At the MACE-MPA-0 (machine-learned potential) level, vanadium titanium tantalum oxide (VTiTaO6) (P4_2nm, no. 102) shows a mean atomic volume of 11.3 A^3/atom.